- gas-phase ion-pair formation e⁻ + Ru(cod)(CO)2 → Ru(CO)2⁻ + cod⁺ + e⁻, cod: 1,5-cyclooctadiene: PBE0-D3(BJ)//ωB97X-D3(BJ) (remark: not checked against measurements) thermodynamic threshold (T = 0 K) 9.71 eV
- dissociative electron ionisation of an isolated AlBr3 molecule giving neutral AlBr2, Br⁺ and 2 outgoing electrons: CCSD(T)//ωB97X-D3(BJ) (remark: not checked against measurements) thermodynamic threshold (T = 0 K) 15.87 eV